Calculated properties

## (3-aminopropyl)triethoxysilane adsorbed on Mo(110), with half a layer of O in threefold hollows (2×1), adsorbed as the whole molecule, 0.55 per square nanometre
vdW-DF2 results
shortest bond from adsorbate N to surface Mo: 2.37 Å